Simulation summary

Sn adatom on a free-standing 1T-ZrS<sub>2</sub> monolayer with a nearest-neighbour S divacancy across the layer, one vacancy in the top and one in the bottom face | RPBE on r2SCAN+rVV10 geometries (remark: not checked against measurements; may not be converged; the empty opening is metastable; assumes that the spin changes freely) | barrier to pass through the sheet from where it lands: 0.96 eV
appearance of Cl⁺ from gaseous Zn(GeH<sub>3</sub>)Cl under electron impact (co-products: Zn(GeH<sub>3</sub>) + 2 e⁻) | B2GP-PLYP-D3(BJ)//ωB97X-D3(BJ) (remark: not checked against measurements) | thermochemical threshold energy at 0 K: 17.37 eV
gaseous NiMe, name: methylnickel | CCSD(T)//ωB97X-D3(BJ) (remark: not checked against measurements; a ground state's spin is unsure) | adiabatic electron affinity: 0.42 eV | anion vertical detachment energy: 0.49 eV
clean Rh(111), surface Rh atom (bonded to H and 9 Rh, and to Si of the adsorbate; 0.1 Å above the adsorbate-free surface's top heavy atom; one of 3 alike) beside reacted SiH4 (split into SiH (on Rh) and 3 × H (on Rh)), adsorbed at a surface density of 1.01 × 10¹⁴ per cm² | r2SCAN on r2SCAN+rVV10 geometries (remark: other products may be lower) | Bader charge of Rh (ground state): -0.33 e | Bader charge of Rh (with the core hole, counting its charge): -0.37 e
freestanding 1T-HfS<sub>2</sub> monolayer with one Pd adatom | r2SCAN+rVV10 with spin–orbit coupling (remark: such values missed their lab check) | transition level above valence band (+1/0): -0.05 eV | transition level below conduction band (+1/0): 1.61 eV | transition level relative to the vacuum level (+1/0): -6.69 eV
cluster of 4 Pd atoms on the bare monoclinic HfO<sub>2</sub>(-111) surface, most favorable adsorption geometry found, cluster unreacted with the surface | r2SCAN+rVV10 (remark: this method missed its lab check) | binding energy per atom against isolated adatoms (positive if bound): 0.63 eV | energy to detach one atom as an isolated adatom: 1.31 eV | binding energy per atom against free atoms (positive if bound): 3.01 eV | energy to split into adsorbed clusters of 2 and 2 atoms: 1.84 eV
the reaction cyclo[C(CH2CH3)CH2CH2CHCH]* → EtCpH* + H* on Ir(211), EtCpH: 1-ethylcyclopentadiene | harmonic transition-state theory on optB88-vdW//rev-vdW-DF2 (remark: the same calculation in rev-vdW-DF2 missed its lab check on barriers) | log10 of the forward rate constant in s⁻¹ (200 °C): 10.8 | log10 of the forward rate constant in s⁻¹ (300 °C): 11.1 | log10 of the forward rate constant in s⁻¹ (400 °C): 11.4 | log10 of the backward rate constant in s⁻¹ (300 °C, per site at unit coverages): 4.5
amorphous SiO<sub>2</sub> with a surface OH density of 4.1 nm⁻², etch step (*O)2SiF2 + HBr(g) → (*O)SiBrF2 + *OH (HBr breaking the Si-O back bond; once the site has reacted with 1 HF), Si center, neighbors before reaction F (1.57 Å), F (1.58 Å), O (1.60 Å) and O (1.61 Å), scission of the 1.61 Å bond, 1.45 nm² cell | HSE06-D3(BJ)//r2SCAN+rVV10 with a CCSD(T) cluster correction (remark: r2SCAN+rVV10 missed its lab check on barriers; one patch of a glass that a learned potential made; one site of one small amorphous model; the surface is metastable, as it has a lower form) | activation barrier (from the adsorbed state): 1.57 eV | transition-state energy (relative to the separated reactants): 1.12 eV | reverse barrier: 0.97 eV
α-In<sub>2</sub>Se<sub>3</sub>-structured In<sub>2</sub>S<sub>3</sub> single layer, biaxial strain of -1%, optimized from a polar starting geometry, lower metal four-coordinate and upper metal six-coordinate | r2SCAN (remark: not checked against measurements; another form is lower than the polar one) | lattice constant: 3.850 Å | thickness between its outer atomic planes: 6.40 Å | height of the middle anion above the metals' mean: 0.372 Å | out-of-plane 2D polarization (positive upward): -14.52 pC/m | electrostatic potential step (vacuum above minus below): -1.640 V | mean in-plane 2D stress (positive if tensile): -1.23 N/m
amorphous InGaZnO<sub>4</sub> with a low mass density of 5.53 g cm⁻³, O atom (bonded to 2 In and 1 Ga; 2.72 Å from the defect) at an O vacancy holding two H (charge 0; as two H on metals; the missing O was bonded to 4 In; nearest metals In at 2.1 Å, In at 2.3 Å, In at 2.3 Å, In at 2.5 Å and Zn at 3.5 Å) | r2SCAN (remark: not checked against measurements; a learned potential made the glass; the structure isn't a minimum in HSE06; with the core hole its sign may differ) | initial-state O 1s binding-energy shift (relative to its element's mean in the defect-free film): 0.21 eV | initial-state O 1s binding-energy shift (relative to the same atom without the defect): 0.40 eV
Si_Al substitution at the CSL Σ7 (321)[-111] symmetric tilt boundary in RuAl (CsCl structure), one Al atom replaced by solute per 1.00 nm² of GB, 1.5 Å from the boundary plane | r2SCAN (remark: not checked against measurements) | segregation energy from a substitutional site in bulk RuAl (negative if bound): 0.11 eV
VSi<sub>2</sub> (vanadium disilicide) (P6<sub>2</sub>22), (10-10) facet, outer planes as cut: Si/V2/Si/Si2 at depths of 0.0/0.7/1.4/2.0 Å | rev-vdW-DF2 (remark: not checked against measurements) | surface energy (at mid-range chemical potentials): 2.83 J/m2 | surface energy (Si-poor limit): 2.75 J/m2 | surface energy (Si-rich limit): 2.91 J/m2